Within G0W0 with spin-orbit coupling, Zn3BeSe4 (P-43m) is found to have a calculated band-gap energy of 3.3 eV.